DFT results

Q: What does harmonic transition-state theory on rev-vdW-DF2 give for H<sub>2</sub>O* → OH* + H* on acac-precovered Ru(10-15) (1.8 acac/nm²) (1.69 nm² cell, acac: acetylacetonate) (remark: this method missed its lab check on clean surfaces' barriers; the barrier may be far too high, as the path may not begin at the reactant's lowest pose)?
A: The log10(k<sub>f</sub>/s⁻¹) at 200 °C is 4.0, the log10(k<sub>f</sub>/s⁻¹) at 300 °C is 5.7, the log10(k<sub>f</sub>/s⁻¹) at 400 °C is 6.9 and the log10 of the backward rate constant in site⁻¹ s⁻¹ at 300 °C and unit coverages is 0.2.

Task: estimate the harmonic transition-state theory on RPBE//rev-vdW-DF2 result for the reaction CH2C(O)CHC(CH2)O* → CH2C(O)CHC(CH)O* + H* on Mo(321).
Answer: log10(k<sub>f</sub>/s⁻¹) at 200 °C 6.8, log10(k<sub>f</sub>/s⁻¹) at 300 °C 7.8, log10(k<sub>f</sub>/s⁻¹) at 400 °C 8.6 and log10 of the backward rate constant in site⁻¹ s⁻¹ at 300 °C and unit coverages 2.0

Q: What does harmonic transition-state theory on r²SCAN+rVV10//rev-vdW-DF2 give for the reaction Ir(EtCp)(cod)* + O* → Ir(EtCp)* + cyclo[CH(O)CH2CH2CHCHCH2CH2CH]* on Ir(111) (cod: 1,5-cyclooctadiene) (remark: the same calculation in rev-vdW-DF2 missed its lab check on barriers; the path may rise further; only an estimate, as no saddle converged)?
A: The 200 °C forward rate constant per site at unit coverages, log10(k/s⁻¹) is 10.1, the 300 °C forward rate constant per site at unit coverages, log10(k/s⁻¹) is 10.4, the 400 °C forward rate constant per site at unit coverages, log10(k/s⁻¹) is 10.6 and the log10 of the backward rate constant in site⁻¹ s⁻¹ at 300 °C and unit coverages is -10.0.

Task: estimate the harmonic transition-state theory on rev-vdW-DF2 result for the decomposition of surface-bound HCOOH to surface-bound COOH and H on Rh(111) with 6.0 coadsorbed Cl atoms per nm² (1.01 nm² surface supercell) (remark: this method missed its lab check on clean surfaces' barriers).
Answer: log10(k<sub>f</sub>/s⁻¹) at 200 °C 7.5, log10(k<sub>f</sub>/s⁻¹) at 300 °C 8.3, log10(k<sub>f</sub>/s⁻¹) at 400 °C 8.8 and log10 of the backward rate constant in site⁻¹ s⁻¹ at 300 °C and unit coverages 5.6

Q: What does harmonic transition-state theory on rev-vdW-DF2 give for the elementary step Al(C<sub>2</sub>H<sub>5</sub>)<sub>3</sub>Cl* + Ti(CH<sub>3</sub>)Cl<sub>2</sub>* → Al(C<sub>2</sub>H<sub>5</sub>)<sub>2</sub>Cl* + Ti(C<sub>2</sub>H<sub>5</sub>)(CH<sub>3</sub>)Cl<sub>2</sub>* on the Al-terminated (110) surface of γ-TiAl (remark: this method missed its lab check on barriers)?
A: The 200 °C forward rate constant per site at unit coverages, log10(k/s⁻¹) is 7.7, the 300 °C forward rate constant per site at unit coverages, log10(k/s⁻¹) is 8.4, the 400 °C forward rate constant per site at unit coverages, log10(k/s⁻¹) is 8.8 and the log10 of the backward rate constant in site⁻¹ s⁻¹ at 300 °C and unit coverages is 3.2.

Task: estimate the harmonic transition-state theory on RPBE//rev-vdW-DF2 result for the reaction Ti(CH3CH(CH3)O)(CH3C(CH3)O)* → Ti(CH3CH(CH3)O)* + CH3C(CH3)O* on Si/Ti-terminated C54-TiSi2(131) (axes a < b < c) (remark: the saddle has no imaginary mode on a rigid slab; the barrier may be too low, as DFT didn't follow the whole path).
Answer: log10(k<sub>f</sub>/s⁻¹) at 200 °C -5.0, log10(k<sub>f</sub>/s⁻¹) at 300 °C -1.7, log10(k<sub>f</sub>/s⁻¹) at 400 °C 0.7 and log10 of the backward rate constant in site⁻¹ s⁻¹ at 300 °C and unit coverages 8.0

Q: What does harmonic transition-state theory on r²SCAN+rVV10//rev-vdW-DF2 give for the reaction SiIN(C(CH3)(NCH3))(CH3)* → SiN(C(CH3)(NCH3))(CH3)* + I* on Co/Si-terminated CoSi(100) (remark: the same calculation in rev-vdW-DF2 missed its lab check on barriers; an adsorbate has partly split; close to its periodic image, so may depend on the cell's size; the slab's lower magnetic state isn't used)?
A: The log10(k<sub>f</sub>/s⁻¹) at 200 °C is 10.5, the log10(k<sub>f</sub>/s⁻¹) at 300 °C is 10.9 and the log10(k<sub>f</sub>/s⁻¹) at 400 °C is 11.2.

Q: What does harmonic transition-state theory on r²SCAN+rVV10//rev-vdW-DF2 give for MoO(NH)Cl<sub>2</sub>(ad) → MoONCl<sub>2</sub>(ad) + H(ad) on β-Mo<sub>2</sub>N(001) (Mo/N-terminated) (remark: the same calculation in rev-vdW-DF2 missed its lab check on barriers)?
A: The log10(k<sub>f</sub>/s⁻¹) at 200 °C is 1.6, the log10(k<sub>f</sub>/s⁻¹) at 300 °C is 3.6, the log10(k<sub>f</sub>/s⁻¹) at 400 °C is 5.0 and the log10 of the backward rate constant in site⁻¹ s⁻¹ at 300 °C and unit coverages is 3.0.

Q: What does harmonic transition-state theory on rev-vdW-DF2 give for the reaction H<sub>2</sub>* + F* → HF* + H* on Al-terminated RuAl(100) (remark: this method missed its lab check on barriers)?
A: The 200 °C forward rate constant per site at unit coverages, log10(k/s⁻¹) is -6.1, the 300 °C forward rate constant per site at unit coverages, log10(k/s⁻¹) is -3.1 and the 400 °C forward rate constant per site at unit coverages, log10(k/s⁻¹) is -1.2.

Task: estimate the harmonic transition-state theory on rev-vdW-DF2 result for the reaction Al(CH3CH(CH2)CH3)(Cp)* → Al(Cp)* + CH3CH(CH2)CH3* on Al-terminated θ-CuAl2(001) (remark: this method missed its lab check on barriers; a bond is so stretched that an adsorbate may be little more than its pieces; the path may not begin at the reactant's pose).
Answer: log10(k<sub>f</sub>/s⁻¹) at 200 °C 9.1, log10(k<sub>f</sub>/s⁻¹) at 300 °C 9.9 and log10(k<sub>f</sub>/s⁻¹) at 400 °C 10.5

Q: What does harmonic transition-state theory on r²SCAN+rVV10//rev-vdW-DF2 give for the reaction Ti(NH2)(Cp)* → TiCp(NH)* + H* on N/Ti-terminated TiN(100) (remark: the same calculation in rev-vdW-DF2 missed its lab check on barriers)?
A: The log10(k<sub>f</sub>/s⁻¹) at 200 °C is 2.8, the log10(k<sub>f</sub>/s⁻¹) at 300 °C is 4.5, the log10(k<sub>f</sub>/s⁻¹) at 400 °C is 5.8 and the log10 of the backward rate constant in site⁻¹ s⁻¹ at 300 °C and unit coverages is 6.8.

Q: What does harmonic transition-state theory on r²SCAN+rVV10//rev-vdW-DF2 give for the loss of one Cl atom from adsorbed Al(C<sub>2</sub>H<sub>5</sub>)Cl to the Al/Rh-terminated RhAl(110) surface, leaving Al(C<sub>2</sub>H<sub>5</sub>)* and Cl* (remark: the same calculation in rev-vdW-DF2 missed its lab check on barriers)?
A: The log10(k<sub>f</sub>/s⁻¹) at 200 °C is 12.4, the log10(k<sub>f</sub>/s⁻¹) at 300 °C is 12.5, the log10(k<sub>f</sub>/s⁻¹) at 400 °C is 12.5 and the log10 of the backward rate constant in site⁻¹ s⁻¹ at 300 °C and unit coverages is 11.5.